PBE+D2 run on Si3Ge3N8 [C2] (remark: doubtful: it includes the strain energy of another functional's geometry) finished: Ge3N4–Si3N4 mixing energy (I-43d endmembers as reference) = 1.650 meV/atom